the bands' velocities (r²SCAN, with PBEsol's spin-orbit correction) run on LaHfRh in No. 139, spin-orbit: if heavy finished: ħω_p (r²SCAN) = 3.47 eV
the bands' velocities (r²SCAN, with PBEsol's spin-orbit correction) run on A15 Zr3Au finished: ħω_p (r²SCAN) = 3.55 eV
r²SCAN run on Cu4Se5S in No. 59 finished: ħω_p (r²SCAN) = 3.08 eV, r2SCAN resistivity of a square wire of width 8 nm at room temperature = 79.8 μΩ·cm, electrical resistivity due to phonon scattering at 77 K, calculated with Ziman's formula and the r2SCAN functional = 17.39 μΩ·cm, τ_Drude (300 K, r2SCAN) = 6.0 fs, phonon-limited temperature coefficient of resistivity α (r2SCAN, 300 K) = 0.348 % per K, ρ_max/ρ_min over crystal directions in r2SCAN = 1.54
r²SCAN run on Tb3MgCd2 in No. 65 finished: ħω_p (r²SCAN) = 3.06 eV, r2SCAN resistivity of a square wire of width 8 nm at room temperature = 78.3 μΩ·cm, electrical resistivity due to phonon scattering at 77 K, calculated with Ziman's formula and the r2SCAN functional = 13.85 μΩ·cm, τ_Drude (300 K, r2SCAN) = 7.9 fs, phonon-limited temperature coefficient of resistivity α (r2SCAN, 300 K) = 0.345 % per K, ρ_max/ρ_min over crystal directions = 1.16
r²SCAN run on ScTiB4 in P6/mmm finished: ħω_p (r²SCAN) = 5.33 eV, r2SCAN resistivity of a square wire of width 8 nm at room temperature = 18.1 μΩ·cm, electrical resistivity due to phonon scattering at 77 K, calculated with Ziman's formula and the r2SCAN functional = 0.16 μΩ·cm, τ_Drude (300 K, r2SCAN) = 24.2 fs, phonon-limited temperature coefficient of resistivity α (r2SCAN, 300 K) = 0.561 % per K, ρ_max/ρ_min over crystal directions in r2SCAN = 1.18
the bands' velocities (r²SCAN, with PBEsol's spin-orbit correction) run on NbIrSi in No. 62 finished: ħω_p (r²SCAN) = 1.70 eV
the bands' velocities (r²SCAN, with PBEsol's spin-orbit correction) run on Th2Ge in No. 140 finished: ħω_p (r²SCAN) = 3.74 eV
the bands' velocities (r²SCAN, with PBEsol's spin-orbit correction) run on CsIrP in No. 129 finished: ħω_p (r²SCAN) = 2.94 eV
r²SCAN run on Sc4ZrN4 in No. 87 finished: ħω_p (r²SCAN) = 3.33 eV, r2SCAN resistivity of a square wire of width 8 nm at room temperature = 47.7 μΩ·cm, electrical resistivity due to phonon scattering at 77 K, calculated with Ziman's formula and the r2SCAN functional = 1.32 μΩ·cm, τ_Drude (300 K, r2SCAN) = 16.3 fs, phonon-limited temperature coefficient of resistivity α (r2SCAN, 300 K) = 0.485 % per K, ρ_max/ρ_min over crystal directions in r2SCAN = 1.65
r²SCAN run on Sc4AsTe3 in Cmmm finished: ħω_p (r²SCAN) = 2.96 eV, r2SCAN resistivity of a square wire of width 8 nm at room temperature = 57.7 μΩ·cm, electrical resistivity due to phonon scattering at 77 K, calculated with Ziman's formula and the r2SCAN functional = 7.23 μΩ·cm, τ_Drude (300 K, r2SCAN) = 12.4 fs, phonon-limited temperature coefficient of resistivity α (r2SCAN, 300 K) = 0.360 % per K, ρ_max/ρ_min over crystal directions in r2SCAN = 1.68
r²SCAN run on Er4Os7Ge6 in Im-3m finished: ħω_p (r²SCAN) = 2.63 eV, r2SCAN resistivity of a square wire of width 8 nm at room temperature = 134.1 μΩ·cm, electrical resistivity due to phonon scattering at 77 K, calculated with Ziman's formula and the r2SCAN functional = 20.62 μΩ·cm, Drude transport lifetime τtr at room temperature = 6.44 fs, phonon-limited temperature coefficient of resistivity α (r2SCAN, 300 K) = 0.351 % per K, ρ_max/ρ_min over crystal directions in r2SCAN = 1.00
r²SCAN run on Hf2ZnSb3 in No. 115 finished: ħω_p (r²SCAN) = 3.98 eV, r2SCAN resistivity of a square wire of width 8 nm at room temperature = 50.1 μΩ·cm, electrical resistivity due to phonon scattering at 77 K, calculated with Ziman's formula and the r2SCAN functional = 7.75 μΩ·cm, τ_Drude (300 K, r2SCAN) = 7.7 fs, phonon-limited temperature coefficient of resistivity α (300 K) = 0.348 % per K, ρ_max/ρ_min over crystal directions in r2SCAN = 2.93
r²SCAN run on Ti3GeC2 in No. 194 finished: ħω_p (r²SCAN) = 4.22 eV, r2SCAN resistivity of a square wire of width 8 nm at room temperature = 28.6 μΩ·cm, electrical resistivity due to phonon scattering at 77 K, calculated with Ziman's formula and the r2SCAN functional = 1.83 μΩ·cm, τ_Drude (300 K, r2SCAN) = 16.3 fs, phonon-limited temperature coefficient of resistivity α (r2SCAN, 300 K) = 0.427 % per K, ρ_max/ρ_min over crystal directions in r2SCAN = 1.40
the bands' velocities (r²SCAN, with PBEsol's spin-orbit correction) run on Ti3SnN2 in No. 194 finished: ħω_p (r²SCAN) = 3.67 eV
r²SCAN run on NdZrH4 in No. 123 finished: ħω_p (r²SCAN) = 3.71 eV, r2SCAN resistivity of a square wire of width 8 nm at room temperature = 27.0 μΩ·cm, electrical resistivity due to phonon scattering at 77 K, calculated with Ziman's formula and the r2SCAN functional = 2.59 μΩ·cm, τ_Drude (300 K, r2SCAN) = 19.1 fs, phonon-limited temperature coefficient of resistivity α (300 K) = 0.398 % per K, ρ_max/ρ_min over crystal directions in r2SCAN = 1.10
r²SCAN run on DyAl2 in Fd-3m finished: ħω_p (r²SCAN) = 3.67 eV, r2SCAN resistivity of a square wire of width 8 nm at room temperature = 62.3 μΩ·cm, electrical resistivity due to phonon scattering at 77 K, calculated with Ziman's formula and the r2SCAN functional = 5.19 μΩ·cm, τ_Drude (300 K, r2SCAN) = 9.4 fs, phonon-limited temperature coefficient of resistivity α (r2SCAN, 300 K) = 0.377 % per K, ρ_max/ρ_min over crystal directions in r2SCAN = 1.00
the bands' velocities (r²SCAN, with PBEsol's spin-orbit correction) run on Ti5CuSb3 in No. 193 finished: ħω_p (r²SCAN) = 2.55 eV
r²SCAN run on BaZn in No. 62 finished: ħω_p (r²SCAN) = 2.59 eV, r2SCAN resistivity of a square wire of width 8 nm at room temperature = 101.8 μΩ·cm, electrical resistivity due to phonon scattering at 77 K, calculated with Ziman's formula and the r2SCAN functional = 28.53 μΩ·cm, τ_Drude (300 K, r2SCAN) = 5.9 fs, phonon-limited temperature coefficient of resistivity α (r2SCAN, 300 K) = 0.339 % per K, ρ_max/ρ_min over crystal directions in r2SCAN = 2.18
r²SCAN run on HoIn2 in Cmmm finished: ħω_p (r²SCAN) = 4.53 eV, r2SCAN resistivity of a square wire of width 8 nm at room temperature = 34.1 μΩ·cm, resistivity due to phonon scattering at 77 K, calculated with Ziman's formula = 4.71 μΩ·cm, τ_Drude (300 K, r2SCAN) = 10.5 fs, phonon-limited temperature coefficient of resistivity α (r2SCAN, 300 K) = 0.344 % per K, ρ_max/ρ_min over crystal directions in r2SCAN = 1.64
r²SCAN run on Zr2PbN in No. 194 finished: ħω_p (r²SCAN) = 5.55 eV, r2SCAN resistivity of a square wire of width 8 nm at room temperature = 25.7 μΩ·cm, electrical resistivity due to phonon scattering at 77 K, calculated with Ziman's formula and the r2SCAN functional = 2.88 μΩ·cm, τ_Drude (300 K, r2SCAN) = 7.8 fs, phonon-limited temperature coefficient of resistivity α (300 K) = 0.386 % per K, ρ_max/ρ_min over crystal directions in r2SCAN = 2.26
the bands' velocities (r²SCAN, with PBEsol's spin-orbit correction) run on AcHgIn in No. 12 finished: ħω_p (r²SCAN) = 2.89 eV
r²SCAN run on LiCaNi2Ge2 in P-3m1 finished: ħω_p (r²SCAN) = 4.63 eV, r2SCAN resistivity of a square wire of width 8 nm at room temperature = 20.0 μΩ·cm, electrical resistivity due to phonon scattering at 77 K, calculated with Ziman's formula and the r2SCAN functional = 2.48 μΩ·cm, τ_Drude (300 K, r2SCAN) = 14.6 fs, phonon-limited temperature coefficient of resistivity α (r2SCAN, 300 K) = 0.365 % per K, ρ_max/ρ_min over crystal directions = 9.67
r²SCAN run on Au3In2Ga in No. 63 finished: ħω_p (r²SCAN) = 6.91 eV, r2SCAN resistivity of a square wire of width 8 nm at room temperature = 29.5 μΩ·cm, resistivity due to phonon scattering at 77 K, calculated with Ziman's formula = 3.76 μΩ·cm, τ_Drude (300 K, r2SCAN) = 6.2 fs, phonon-limited temperature coefficient of resistivity α (r2SCAN, 300 K) = 0.340 % per K, ρ_max/ρ_min over crystal directions in r2SCAN = 1.17
r²SCAN run on YCu9Ga2 in No. 141 finished: ħω_p (r²SCAN) = 4.44 eV, r2SCAN resistivity of a square wire of width 8 nm at room temperature = 46.4 μΩ·cm, electrical resistivity due to phonon scattering at 77 K, calculated with Ziman's formula and the r2SCAN functional = 5.46 μΩ·cm, τ_Drude (300 K, r2SCAN) = 8.6 fs, phonon-limited temperature coefficient of resistivity α (r2SCAN, 300 K) = 0.351 % per K, ρ_max/ρ_min over crystal directions in r2SCAN = 1.01
r²SCAN run on Hg3Tl3S in No. 11 finished: ħω_p (r²SCAN) = 3.16 eV, r2SCAN resistivity of a square wire of width 8 nm at room temperature = 70.8 μΩ·cm, electrical resistivity due to phonon scattering at 77 K, calculated with Ziman's formula and the r2SCAN functional = 23.12 μΩ·cm, Drude transport lifetime τtr at room temperature = 5.16 fs, phonon-limited temperature coefficient of resistivity α (r2SCAN, 300 K) = 0.336 % per K, ρ_max/ρ_min over crystal directions in r2SCAN = 3.63
r²SCAN run on Pm2Mg3Hg3 in No. 160 finished: ħω_p (r²SCAN) = 4.22 eV, r2SCAN resistivity of a square wire of width 8 nm at room temperature = 45.9 μΩ·cm, electrical resistivity due to phonon scattering at 77 K, calculated with Ziman's formula and the r2SCAN functional = 5.30 μΩ·cm, τ_Drude (300 K, r2SCAN) = 10.8 fs, phonon-limited temperature coefficient of resistivity α (r2SCAN, 300 K) = 0.346 % per K, ρ_max/ρ_min over crystal directions = 1.14
the bands' velocities (r²SCAN, with PBEsol's spin-orbit correction) run on Rh4Sn3As in No. 146, spin-orbit: if heavy finished: ħω_p (r²SCAN) = 3.01 eV
r²SCAN run on V3GeC in No. 63 finished: ħω_p (r²SCAN) = 3.10 eV, r2SCAN resistivity of a square wire of width 8 nm at room temperature = 36.8 μΩ·cm, electrical resistivity due to phonon scattering at 77 K, calculated with Ziman's formula and the r2SCAN functional = 5.20 μΩ·cm, τ_Drude (300 K, r2SCAN) = 9.9 fs, phonon-limited temperature coefficient of resistivity α (r2SCAN, 300 K) = 0.408 % per K, ρ_max/ρ_min over crystal directions in r2SCAN = 2.77
the bands' velocities (r²SCAN, with PBEsol's spin-orbit correction) run on Rh6Sn3B2Bi2 in No. 189 finished: ħω_p (r²SCAN) = 2.50 eV
the bands' velocities (r²SCAN, with PBEsol's spin-orbit correction) run on Sn5Te6 in C2/m finished: ħω_p (r²SCAN) = 2.42 eV
r²SCAN run on Sc2AlSi2 in P4/mbm finished: ħω_p (r²SCAN) = 3.33 eV, r2SCAN resistivity of a square wire of width 8 nm at room temperature = 45.3 μΩ·cm, resistivity due to phonon scattering at 77 K, calculated with Ziman's formula = 2.36 μΩ·cm, τ_Drude (300 K, r2SCAN) = 16.5 fs, phonon-limited temperature coefficient of resistivity α (r2SCAN, 300 K) = 0.408 % per K, ρ_max/ρ_min over crystal directions in r2SCAN = 1.20
r²SCAN run on CaPt4Si2 in No. 136 finished: ħω_p (r²SCAN) = 4.06 eV, r2SCAN resistivity of a square wire of width 8 nm at room temperature = 26.9 μΩ·cm, electrical resistivity due to phonon scattering at 77 K, calculated with Ziman's formula and the r2SCAN functional = 5.67 μΩ·cm, τ_Drude (300 K, r2SCAN) = 9.6 fs, phonon-limited temperature coefficient of resistivity α (r2SCAN, 300 K) = 0.361 % per K, ρ_max/ρ_min over crystal directions in r2SCAN = 2.71